Calculated properties

Q: What does r2SCAN give for Pt3 Rh3 Zr2 (space group Pmmm)?
A: The mean Bader charge on zirconium atoms is 1.85 e, the mean Bader charge on rhodium atoms is -0.43 e and the mean Bader charge on platinum atoms is -0.81 e.

Task: estimate the r2SCAN+U result for Mo2 O12 P3 Sr1 (space group P-1).
Answer: mean Bader charge on strontium atoms 1.73 e, mean Bader charge on molybdenum atoms 2.33 e, mean Bader charge on phosphorus atoms 3.90 e and mean Bader charge on oxygen atoms -1.51 e

Q: What does r2SCAN give for Se4 Ti1 Zr2 (space group C2/m)?
A: The mean Bader charge on zirconium atoms is 1.74 e, the mean Bader charge on titanium atoms is 1.42 e and the mean Bader charge on selenium atoms is -1.22 e.

Task: estimate the r2SCAN+rVV10 result for Ge1 La2 Sb1 (space group Cmcm).
Answer: mean Bader charge on lanthanum atoms 1.45 e, mean Bader charge on germanium atoms -1.26 e and mean Bader charge on antimony atoms -1.64 e

Task: estimate the r2SCAN+rVV10 result for C20H20N6NiO10 (space group P-1).
Answer: mean Bader charge on nickel atoms 1.34 e, mean Bader charge on carbon atoms 0.38 e, mean Bader charge on oxygen atoms -0.95 e, mean Bader charge on nitrogen atoms -0.76 e and mean Bader charge on hydrogen atoms 0.26 e

Q: What does r2SCAN give for Y4RhSeS2 (space group P2/m)?
A: The mean Bader charge on yttrium atoms is 1.75 e, the mean Bader charge on rhodium atoms is -2.22 e, the mean Bader charge on selenium atoms is -1.55 e and the mean Bader charge on sulfur atoms is -1.61 e.

Task: estimate the r2SCAN+rVV10 result for At6 Li1 Pa1 (space group C2).
Answer: mean Bader charge on lithium atoms 0.90 e, mean Bader charge on protactinium atoms 1.98 e and mean Bader charge on astatine atoms -0.48 e

Q: What does r2SCAN give for Al1 Am1 O4 Sr1 (space group I4mm)?
A: The mean Bader charge on strontium atoms is 1.57 e, the mean Bader charge on aluminum atoms is 2.59 e, the mean Bader charge on americium atoms is 2.04 e and the mean Bader charge on oxygen atoms is -1.55 e.

Task: estimate the r2SCAN+rVV10 result for C26H30N2NiO4P2S4 (space group P-1).
Answer: mean Bader charge on nitrogen atoms -1.33 e, mean Bader charge on hydrogen atoms 0.07 e, mean Bader charge on nickel atoms 1.02 e, mean Bader charge on carbon atoms 0.12 e, mean Bader charge on phosphorus atoms 2.65 e and mean Bader charge on oxygen atoms -1.26 e

Task: estimate the r2SCAN result for Au1 F6 Sr1 (space group P-1).
Answer: mean Bader charge on strontium atoms 1.78 e, mean Bader charge on gold atoms 1.88 e and mean Bader charge on fluorine atoms -0.61 e

Q: What does r2SCAN+U give for Co1 Na1 Ni2 O6 (space group C2/m)?
A: The mean Bader charge on sodium atoms is 0.91 e, the mean Bader charge on nickel atoms is 1.53 e, the mean Bader charge on cobalt atoms is 1.51 e and the mean Bader charge on oxygen atoms is -0.91 e.

Task: estimate the r2SCAN+rVV10 result for C15H18O4S (space group P-1).
Answer: mean Bader charge on carbon atoms 0.10 e, mean Bader charge on hydrogen atoms 0.05 e, mean Bader charge on oxygen atoms -1.25 e and mean Bader charge on sulfur atoms 2.59 e

Task: estimate the r2SCAN+U result for F1 Mn1 O1 (space group P41212).
Answer: mean Bader charge on manganese atoms 1.93 e, mean Bader charge on oxygen atoms -1.15 e and mean Bader charge on fluorine atoms -0.77 e

Q: What does r2SCAN give for Fe1 Ir3 (space group Pmmn)?
A: The mean Bader charge on iron atoms is 0.84 e and the mean Bader charge on iridium atoms is -0.28 e.

Task: estimate the r2SCAN+rVV10 result for Cs4 H6 Os1 (space group Im-3m).
Answer: mean Bader charge on cesium atoms 0.71 e, mean Bader charge on osmium atoms 0.31 e and mean Bader charge on hydrogen atoms -0.52 e

Task: estimate the r2SCAN result for K6 O23 U5 V2 (space group P21/c).
Answer: mean Bader charge on potassium atoms 0.89 e, mean Bader charge on uranium atoms 3.03 e, mean Bader charge on vanadium atoms 2.25 e and mean Bader charge on oxygen atoms -1.09 e

Task: estimate the r2SCAN result for Ag1 S4 Sb1 Sc1 (space group Imma).
Answer: mean Bader charge on silver atoms 0.49 e, mean Bader charge on scandium atoms 1.87 e, mean Bader charge on antimony atoms 1.48 e and mean Bader charge on sulfur atoms -0.96 e

Q: What does r2SCAN+rVV10 give for C13H14O2S2 (space group P-1)?
A: The mean Bader charge on carbon atoms is 0.08 e, the mean Bader charge on hydrogen atoms is 0.07 e, the mean Bader charge on oxygen atoms is -1.19 e and the mean Bader charge on sulfur atoms is 0.19 e.

Q: What does r2SCAN+rVV10 give for C2H8N4O6Zn (space group P-1)?
A: The mean Bader charge on zinc atoms is 1.42 e, the mean Bader charge on carbon atoms is 1.41 e, the mean Bader charge on oxygen atoms is -1.26 e, the mean Bader charge on nitrogen atoms is -0.44 e and the mean Bader charge on hydrogen atoms is 0.64 e.

Task: estimate the r2SCAN result for As4 Mo5 (space group I4/m).
Answer: mean Bader charge on molybdenum atoms 0.52 e and mean Bader charge on arsenic atoms -0.65 e

Task: estimate the r2SCAN+U result for 6H-B phase of Ba3NiSb2O9.
Answer: mean Bader charge on barium atoms 1.61 e, mean Bader charge on nickel atoms 1.32 e, mean Bader charge on antimony atoms 3.02 e and mean Bader charge on oxygen atoms -1.35 e

Task: estimate the r2SCAN result for Fe8 Pt1 Ti3 (space group P3m1).
Answer: mean Bader charge on titanium atoms 1.36 e, mean Bader charge on iron atoms -0.35 e and mean Bader charge on platinum atoms -1.27 e

Q: What does r2SCAN+rVV10 give for C13H10O5 (space group P-1)?
A: The mean Bader charge on carbon atoms is 0.34 e, the mean Bader charge on hydrogen atoms is 0.15 e and the mean Bader charge on oxygen atoms is -1.18 e.

Q: What does r2SCAN+rVV10 give for C30H22N2O2S4 (space group P-1)?
A: The mean Bader charge on carbon atoms is 0.09 e, the mean Bader charge on hydrogen atoms is 0.05 e, the mean Bader charge on oxygen atoms is -1.20 e, the mean Bader charge on nitrogen atoms is -1.29 e and the mean Bader charge on sulfur atoms is 0.26 e.